First-principles data

When Sb dopant on the Si lattice site at the Shockley partial with 30° between its line and Burgers vector in Si (space group Fd-3m) (Burgers vector 1/6⟨112⟩, line along ⟨110⟩, glide plane (111), core structure: glide set, with its core atoms paired along the line, one defect per 15.4 Å of line) is calculated with r2SCAN (remark: this method missed its lab check), the binding energy to the dislocation (positive if they attract, charge +1) is 0.22 eV.
When gaseous IrFCl3⁻ (triplet, anion of: trichlorofluoroiridium) is calculated with PBE0-D3(BJ)//ωB97X-D3(BJ) (remark: the singlet is spin-contaminated, so the true gap is probably about twice this), the electronic energy of the singlet relative to the triplet is 0.29 eV.